Crystal & Symmetry & Method & Result \\
\hline
Sc2CoNiAl & Imm2 & r²SCAN & mean Bader charge (Sc) 1.49 e; mean Bader charge (Co) -1.99 e; mean Bader charge (Ni) -1.86 e; mean Bader charge (Al) 0.88 e \\
LaHf4N6 & Cmcm & r²SCAN & mean Bader charge (La) 1.84 e; mean Bader charge (Hf) 2.30 e; mean Bader charge (N) -1.84 e \\
Cs4SeF2 & Cmcm, no. 63 & r2SCAN+rVV10 & mean Bader charge (Cs) 0.81 e; mean Bader charge (Se) -1.45 e; mean Bader charge (F) -0.89 e \\
InMo6Se4S4 & P1, no. 1 & r²SCAN & mean Bader charge (In) 1.21 e; mean Bader charge (Mo) 0.92 e; mean Bader charge (Se) -0.76 e; mean Bader charge (S) -0.92 e \\
MnIF & P21/c & r2SCAN+U+rVV10 & mean Bader charge (Mn) 1.45 e; mean Bader charge (I) -0.60 e; mean Bader charge (F) -0.85 e \\
Mg5Pt4In & P4/mmm, no. 123 & r²SCAN & mean Bader charge (Mg) 1.61 e; mean Bader charge (Pt) -1.76 e; mean Bader charge (In) -0.97 e \\
Cu15Ta3Nb2S20 & P-42m, no. 111 & r²SCAN & mean Bader charge (Cu) 0.48 e; mean Bader charge (Ta) 1.86 e; mean Bader charge (Nb) 1.72 e; mean Bader charge (S) -0.81 e \\
Cs2CeSm2S6 & C2/m, no. 12 & r2SCAN+rVV10 & mean Bader charge (Cs) 0.82 e; mean Bader charge (Ce) 1.98 e; mean Bader charge (Sm) 1.95 e; mean Bader charge (S) -1.25 e \\
Cu2Cr3TiSe8 & R-3m, no. 166 & r²SCAN & mean Bader charge (Cu) 0.50 e; mean Bader charge (Cr) 1.25 e; mean Bader charge (Ti) 1.74 e; mean Bader charge (Se) -0.81 e \\
K3Ba2PaSe6 & C2/m, no. 12 & r2SCAN+rVV10 & mean Bader charge (K) 0.81 e; mean Bader charge (Ba) 1.43 e; mean Bader charge (Pa) 2.21 e; mean Bader charge (Se) -1.25 e \\
CeNi2Al5 & Immm, no. 71 & r²SCAN & mean Bader charge (Ce) 1.43 e; mean Bader charge (Ni) -3.65 e; mean Bader charge (Al) 1.17 e \\
Mg2ScTi3S8 & R-3m, no. 166 & r²SCAN & mean Bader charge (Mg) 1.68 e; mean Bader charge (Sc) 1.89 e; mean Bader charge (Ti) 1.75 e; mean Bader charge (S) -1.31 e \\
Nb3Ru5 & Cmmm, no. 65 & r²SCAN & mean Bader charge (Nb) 1.28 e; mean Bader charge (Ru) -0.77 e \\
Pu3Zn22 & I41/amd & r²SCAN & mean Bader charge (Pu) 1.25 e; mean Bader charge (Zn) -0.17 e \\
WRuPt4 & C2/m, no. 12 & r²SCAN & mean Bader charge (W) 1.34 e; mean Bader charge (Ru) 0.30 e; mean Bader charge (Pt) -0.41 e \\
Ni2Ge3 & Pnma & r²SCAN & mean Bader charge (Ni) -0.24 e; mean Bader charge (Ge) 0.16 e \\
LaMgRu & Cmce, no. 64 & r²SCAN & mean Bader charge (La) 0.97 e; mean Bader charge (Mg) 1.33 e; mean Bader charge (Ru) -2.30 e \\
RbTlCuBr4 & P21, no. 4 & r2SCAN+U+rVV10 & mean Bader charge (Rb) 0.84 e; mean Bader charge (Tl) 0.72 e; mean Bader charge (Cu) 0.74 e; mean Bader charge (Br) -0.58 e \\
RbNb(AsO4)2 & C2/m, no. 12 & r²SCAN & mean Bader charge (Rb) 0.91 e; mean Bader charge (Nb) 2.99 e; mean Bader charge (As) 2.86 e; mean Bader charge (O) -1.20 e \\
Li2CaSi & Pmmn, no. 59 & r²SCAN & mean Bader charge (Li) 0.84 e; mean Bader charge (Ca) 1.34 e; mean Bader charge (Si) -3.03 e \\
Na2Fe2OSe2 & I4/mmm, no. 139 & r²SCAN & mean Bader charge (Na) 0.85 e; mean Bader charge (Fe) 1.12 e; mean Bader charge (O) -1.37 e; mean Bader charge (Se) -1.29 e \\
Y4Al2S & C2/m, no. 12 & r²SCAN & mean Bader charge (Y) 1.33 e; mean Bader charge (Al) -1.78 e; mean Bader charge (S) -1.77 e \\
Sr2LaIr & Amm2, no. 38 & r2SCAN+rVV10 & mean Bader charge (Sr) 0.74 e; mean Bader charge (La) 0.64 e; mean Bader charge (Ir) -2.12 e \\
Mg2Rh4InGe & P4/mmm, no. 123 & r²SCAN & mean Bader charge (Mg) 1.61 e; mean Bader charge (Rh) -0.99 e; mean Bader charge (In) 0.48 e; mean Bader charge (Ge) 0.25 e \\
YMn4Ge6 & I-42m, no. 121 & r²SCAN & mean Bader charge (Y) 1.71 e; mean Bader charge (Mn) 0.20 e; mean Bader charge (Ge) -0.42 e \\
CaLaZn2Ga2 & P-3m1 & r²SCAN & mean Bader charge (Ca) 1.39 e; mean Bader charge (La) 1.41 e; mean Bader charge (Zn) -0.51 e; mean Bader charge (Ga) -0.89 e \\
SrSn3Te4 & P4/mmm, no. 123 & r2SCAN+rVV10 & mean Bader charge (Sr) 1.45 e; mean Bader charge (Sn) 0.71 e; mean Bader charge (Te) -0.89 e \\
V3Pd & Cmmm, no. 65 & r²SCAN & mean Bader charge (V) 0.27 e; mean Bader charge (Pd) -0.80 e \\
Fe2NiGa & I4/mmm & r²SCAN & mean Bader charge (Fe) 0.18 e; mean Bader charge (Ni) -0.43 e; mean Bader charge (Ga) 0.07 e \\
MgTi2V & P4/mmm, no. 123 & r²SCAN & mean Bader charge (Ti) 0.10 e; mean Bader charge (V) -1.10 e \\
Zr2TaRh3 & Immm, no. 71 & r²SCAN & mean Bader charge (Zr) 1.64 e; mean Bader charge (Ta) 1.40 e; mean Bader charge (Rh) -1.56 e \\
Cu(BF4)F & C2/c, no. 15 & r2SCAN+U & mean Bader charge (Cu) 1.50 e; mean Bader charge (B) 2.52 e; mean Bader charge (F) -0.81 e \\